Computed values

We ran r2SCAN meta-GGA on Zn4In2O7 in P63/mmc and found that its crystal density is 6.10 g/cm3, its energy relative to the most stable decomposition products is 83 meV atom⁻¹ and its atomization energy per atom is 3.99 eV per atom. When B2 CoAl in Pm-3m is calculated with r2SCAN meta-GGA, the crystal density is 6.27 g/cm3, the energy relative to the most stable decomposition products is -98 meV atom⁻¹, the atomization energy per atom is 4.70 eV per atom and the DOS at EF is 0.18 per eV per atom. Experimentally, CoAl (Pm-3m) has a density of 6.04 g/cm³. When Mg2PbO4 in P4122, tetragonal is calculated with r2SCAN meta-GGA, the crystal density is 6.20 g/cm3, the energy relative to the most stable decomposition products is 25 meV atom⁻¹ and the atomization energy per atom is 4.62 eV per atom. We ran r2SCAN meta-GGA on Ga2Ti4N in P4/mmm, tetragonal and found that its crystal density is 5.76 g/cm3, its energy relative to the most stable decomposition products is 121 meV atom⁻¹, its atomization energy per atom is 5.04 eV per atom and its DOS at EF is 0.53 per eV per atom. When Cr3Ta2Ge in R-3m, rhombohedral is calculated with r2SCAN meta-GGA, the crystal density is 11.75 g/cm3, the energy relative to the most stable decomposition products is 64 meV atom⁻¹, the atomization energy per atom is 5.17 eV per atom and the DOS at EF is 0.30 per eV per atom. When ReW2V2 in I4/mmm, tetragonal is calculated with r2SCAN meta-GGA, the crystal density is 15.03 g/cm3, the energy relative to the most stable decomposition products is 9 meV atom⁻¹, the atomization energy per atom is 6.81 eV per atom and the DOS at EF is 0.31 per eV per atom. When Sn3Zn3Hg4Tl2O16 in P2, monoclinic is calculated with r2SCAN meta-GGA, the crystal density is 8.76 g/cm3, the energy relative to the most stable decomposition products is 49 meV atom⁻¹ and the atomization energy per atom is 3.47 eV per atom. When In4BrF3 in P1, triclinic is calculated with r²SCAN+rVV10, the crystal density is 5.32 g/cm3 and the atomization energy per atom is 3.38 eV per atom. When NaMg2AlS4 in I-42m is calculated with r2SCAN meta-GGA, the crystal density is 2.08 g/cm3 and the atomization energy per atom is 4.01 eV per atom. When SiO2 in R-3m, rhombohedral is calculated with r2SCAN meta-GGA, the crystal density is 2.21 g/cm3, the energy relative to the most stable decomposition products is 30 meV atom⁻¹ and the atomization energy per atom is 6.44 eV per atom. In the lab, SiO2 (hexagonal) shows a density of 2650 kg/m³ (298 K). In the lab, SiO2 (α) shows a cohesive energy of 1851 kJ/mol (0 K, from formation enthalpies). When W5O12 in P21, monoclinic is calculated with r2SCAN meta-GGA, the crystal density is 9.64 g/cm3, the energy relative to the most stable decomposition products is 110 meV atom⁻¹, the atomization energy per atom is 6.46 eV per atom and the DOS at EF is 0.20 per eV per atom. When SnCuY in P63mc, hexagonal is calculated with r²SCAN+rVV10, the crystal density is 7.07 g/cm3, the energy relative to the most stable decomposition products is -73 meV atom⁻¹, the atomization energy per atom is 4.68 eV per atom and the DOS at EF is 0.12 per eV per atom. When Al2Si8C9O in Cm is calculated with r²SCAN+rVV10, the crystal density is 3.19 g/cm3, the energy relative to the most stable decomposition products is 66 meV atom⁻¹ and the atomization energy per atom is 6.41 eV per atom. We ran r2SCAN meta-GGA on δ′-NbN in P63/mmc and found that its crystal density is 8.33 g/cm3, its energy relative to the most stable decomposition products is 27 meV atom⁻¹, its atomization energy per atom is 6.92 eV per atom and its DOS at EF is 0.17 per eV per atom. As measured, NbN (hexagonal) has a density of 8.4 g/cm³. As measured, NbN (phase not stated) has a cohesive energy of 7.51 eV per atom. When MgTa4N3 in P-3 is calculated with r2SCAN meta-GGA, the crystal density is 13.11 g/cm3, the energy relative to the most stable decomposition products is 120 meV atom⁻¹, the atomization energy per atom is 6.98 eV per atom and the DOS at EF is 0.52 per eV per atom. We ran r2SCAN meta-GGA on GaTi2N in P4/nmm, tetragonal and found that its crystal density is 5.75 g/cm3, its energy relative to the most stable decomposition products is 209 meV atom⁻¹, its atomization energy per atom is 5.37 eV per atom and its DOS at EF is 0.48 per eV per atom. As measured, GaTi2N (hexagonal, P63/mmc) has a density of 5.75 g/cm³ (calculated from lattice parameters). We ran r2SCAN meta-GGA on ordered TiGe0.25Si0.75 in P21/m, monoclinic and found that its crystal density is 4.81 g/cm3, its energy relative to the most stable decomposition products is 14 meV atom⁻¹, its atomization energy per atom is 5.33 eV per atom and its DOS at EF is 0.23 per eV per atom. When Ti3ZrPb2Ca2O12 in P4, tetragonal is calculated with r2SCAN meta-GGA, the crystal density is 6.21 g/cm3, the energy relative to the most stable decomposition products is 51 meV atom⁻¹ and the atomization energy per atom is 6.18 eV per atom. We ran r2SCAN meta-GGA on SnZr4In3Te4 in P-42m, tetragonal and found that its crystal density is 7.61 g/cm3, its energy relative to the most stable decomposition products is 27 meV atom⁻¹, its atomization energy per atom is 4.26 eV per atom and its DOS at EF is 0.33 per eV per atom. When TaW3C4 in P-6m2 is calculated with r2SCAN meta-GGA, the crystal density is 15.19 g/cm3, the energy relative to the most stable decomposition products is 118 meV atom⁻¹, the atomization energy per atom is 7.98 eV per atom and the DOS at EF is 0.33 per eV per atom. We ran r2SCAN meta-GGA on Ta7C6Bi2 in P-3m1 and found that its crystal density is 13.65 g/cm3, its energy relative to the most stable decomposition products is 97 meV atom⁻¹, its atomization energy per atom is 7.58 eV per atom and its DOS at EF is 0.42 per eV per atom. When Sc3N2 in R-3m, rhombohedral is calculated with rev-vdW-DF2, the crystal density is 3.84 g/cm3, the energy relative to the most stable decomposition products is 38 meV atom⁻¹ and the DOS at EF is 0.62 per eV per atom. When Sc6Zn2N in Fm-3m is calculated with r2SCAN meta-GGA, the crystal density is 4.04 g/cm3, the energy relative to the most stable decomposition products is 70 meV atom⁻¹, the atomization energy per atom is 4.19 eV per atom and the DOS at EF is 0.70 per eV per atom. When ZrWNi6 in P-6m2 is calculated with r2SCAN meta-GGA, the crystal density is 10.73 g/cm3, the energy relative to the most stable decomposition products is 34 meV atom⁻¹, the atomization energy per atom is 5.42 eV per atom and the DOS at EF is 0.45 per eV per atom.